First-principles data

compound, theory, maximum polar-mode LO frequency ωLO [1/cm]
rhombohedral MnCoLa2O6, PBEsol+U, 646